[DFT (r2SCAN)] Na2CaMgAs2 (space group P-4m2) (remark: doubtful): direction-averaged hole mass mh (harmonic mean) = 2.265 m_e
[DFT-PBEsol] Cs2SCl6 (space group Fm-3m): direction-averaged hole mass mh (harmonic mean) = 2.438 m_e, G_VRH = 6.60 GPa, Hill-averaged Young's modulus = 16.69 GPa, C11 = 18.85 GPa, C12 = 8.37 GPa